Simulation summary

compound, symmetry, case, method, ionization potential [eV]
BaScAuTe3, P21/m, "(110) surface, 11.5 Å film", HSE06, 4.68